HSE06 hybrid DFT predicts that CsTlHg2Se4 (I-42m, No. 121) (spin-unpolarized) has an E_f of -0.42 eV per atom.
r²SCAN+rVV10 predicts that Mg4MnSe5 (I-4, No. 82) has an E_f of -1.33 eV per atom.
r2SCAN meta-GGA gives In3SiO6 (R-3) an E_f of -1.92 eV per atom.
HSEsol predicts that Sr2CdO2Cl2 (C2/m, No. 12) has an E_f of -2.31 eV per atom.
HSEsol predicts that Ba2OTe (P4/nmm, No. 129) has an E_f of -2.16 eV per atom.
r2SCAN meta-GGA gives Tm6MnSn2S14 (P3, No. 143) an E_f of -1.74 eV per atom.
r²SCAN+rVV10 gives HfZrSeS5 (Pm) an E_f of -1.39 eV per atom.
r2SCAN meta-GGA gives Ca3CdO4 (Imm2, No. 44) an E_f of -2.65 eV per atom.
r2SCAN meta-GGA gives Ti2WB2 (P4/mbm, No. 127) an E_f of -0.69 eV per atom.
Measurements on BeO (P63mc) find a formation enthalpy of -609.4 kJ/mol (bromellite, 298.15 K). HSEsol predicts that wurtzite BeO (P63mc, No. 186) has an E_f of -2.95 eV per atom.
r²SCAN+rVV10 predicts that Ba3In2O6 (I4/mmm, No. 139) has an E_f of -2.48 eV per atom.
r2SCAN meta-GGA gives Ba5As3O (I4/mcm, No. 140) an E_f of -1.64 eV per atom.
r²SCAN+rVV10 gives InSb3Se6 (R3m, No. 160) an E_f of -0.37 eV per atom.
rev-vdW-DF2 gives Mg2Al2S5 (P-3m1, No. 164) an E_f of -1.33 eV per atom.
r²SCAN+rVV10 gives Er2NiIn2Sn4 (Cmmm, No. 65) an E_f of -0.49 eV per atom.
HSE06 hybrid DFT predicts that h-TbInO3 has an E_f of -2.66 eV per atom.
DFT (PBEsol) gives ZnIn5S8 (F-43m, No. 216) an E_f of -0.58 eV per atom.
r²SCAN+rVV10 predicts that Sc6FeAs2 (P-62m, No. 189) has an E_f of -0.75 eV per atom.
r2SCAN meta-GGA predicts that ordered Zr0.5Ti0.5W2 (F-43m, No. 216) has an E_f of -0.04 eV per atom.
r²SCAN+rVV10 predicts that Ga2SeS (P-3m1) has an E_f of -0.71 eV per atom.
r²SCAN+rVV10 gives PdPtTe (P4/nmm) an E_f of -0.09 eV per atom.
r²SCAN+rVV10 gives LiSc4O5 (I4/m) an E_f of -3.24 eV per atom.
r²SCAN+rVV10 predicts that MgCd2Se3 (Imm2) has an E_f of -0.97 eV per atom.
r2SCAN meta-GGA gives HfNi4As2 (P42/mnm) an E_f of -0.51 eV per atom.